Computed values

Ca3BiTe [Cmce, no. 64]; r2SCAN+rVV10; gap slope with pressure: -19.4 meV/GPa; calculated gap slope with log volume: 0.69 eV; calculated least direct gap slope with log volume: 0.19 eV; hydrostatic bulk modulus: 35.5 GPa
Bi3ScS6 [P21/m, no. 11]; r2SCAN+rVV10; shear modulus: 11.6 GPa; Young's modulus: 32.1 GPa; Poisson ratio: 0.38; density: 5.95 g/cm³; hydrostatic bulk modulus: 45.3 GPa; universal anisotropy index: 6.4
RbBrF2 [P63/mmc]; hybrid DFT (HSE06); calculated least direct gap: 4.60 eV; calculated band gap with spin-orbit coupling: 4.45 eV; calculated least direct gap with spin-orbit coupling: 4.45 eV
FeC6N2H4Br2 [Pmc21, no. 26]; hybrid DFT (HSE06); calculated band gap: 2.32 eV
LiTi3N4 [Cmmm]; DFT (r2SCAN); resistivity times mean free path along worst axis: 16.2 ×10⁻¹⁶ Ω m²
In2BiTe [Cmcm]; r2SCAN+rVV10; nearest neighbours (In–Te): 2.88 Å; nearest neighbours (In–Bi): 2.97 Å
Au4Ga3Sb3 [P3m1, no. 156], 121Sb Mössbauer effect; DFT (r2SCAN); mean isomer shift against InSb: -2.91 mm/s
CsTlMnBr4 [P21/m, no. 11]; r2SCAN+U+rVV10; sizes of spin moments (with spin-orbit coupling, Mn): 4.38 μB
Ba3Pd4As4 [Pmmm, no. 47]; DFT (r2SCAN); bulk modulus: 74 GPa
YCuAuSi2 [I-4m2, no. 119]; DFT (r2SCAN); width of hyperbolic range: 0.02 eV; mean interband ε2 from 800 to 2500 nm: 25
Ag2PuS3 [Immm, no. 71]; DFT (r2SCAN); states at Fermi level with spin-orbit coupling: 0.51 per eV per atom
NaAcCr2O8 [I-4m2, no. 119]; DFT (r2SCAN); electrons per atom (filled shells, O 2p): 4.7; band centre from the valence band top (filled shells, O 2p): -1.84 eV
La4AuZn3 [P4/mmm, no. 123]; DFT (r2SCAN); mean Bader charge (La): 1.21 e; mean Bader charge (Au): -1.52 e; mean Bader charge (Zn): -1.11 e
Cs2LiTlCl6 [Fm-3m, no. 225]; r2SCAN+rVV10; nearest neighbours (Li–Cl): 2.57 Å; nearest neighbours (Tl–Cl): 2.59 Å; nearest neighbours (Cs–Cl): 3.65 Å
C6H8FNO2 [P212121]; r2SCAN+rVV10; nearest neighbours (H–N): 1.02 Å; nearest neighbours (C–H): 1.09 Å; nearest neighbours (C–O): 1.41 Å; nearest neighbours (C–F): 1.42 Å
BaCu2Si3 [Cmcm, no. 63]; DFT (r2SCAN); mean Bader charge (Ba): 1.25 e; mean Bader charge (Cu): -0.19 e; mean Bader charge (Si): -0.29 e
La3Ge4 [Cmcm]; DFT (r2SCAN); volume: 25.9 Å³/atom
LiC2O2 [C2/m, no. 12]; DFT (r2SCAN); hole mass (along b): 1.0 m_e; hole mass (at 17° from the normal to the bc plane): 1.5 m_e; hole mass (at 17° from c): 9.5 m_e
V2CrNiIr2Al2 [P-4m2]; DFT (r2SCAN); unscreened plasma energy of free electrons: 3.15 eV; least unscreened plasma energy over polarisations: 2.94 eV; lowest plasmon: 19.95 eV; sunlight absorbed by an opaque piece: 47 %; daylight through a 10 nm film: 18 %; width of hyperbolic range: 0.00 eV
Bi2MgCoO6 [P21/c, no. 14]; hybrid DFT (HSE06); calculated gap of one spin: 2.97 eV
La8IrCu2 [C2/m, no. 12]; DFT (r2SCAN); mean Bader basin volume (La): 29.0 Å³; mean Bader basin volume (Ir): 35.9 Å³; mean Bader basin volume (Cu): 29.0 Å³
LaPS4 [I41/acd]; r2SCAN+rVV10; gap slope with pressure: 26.9 meV/GPa; calculated gap slope with log volume: -1.05 eV; calculated least direct gap slope with log volume: -1.87 eV; hydrostatic bulk modulus: 39.2 GPa
HfTi4Ir5 [P4/mmm, no. 123]; DFT (r2SCAN); absorption of a small sphere in water (400 to 700 nm): 8.7 μm²/μm³; absorption of a small sphere in water (700 to 1350 nm): 5.0 μm²/μm³
Sr3Cu2Cd2Sb4 [P-3m1, no. 164]; r2SCAN+rVV10; hole mass (in the ab plane): 0.15 m_e; hole mass (along c): 0.87 m_e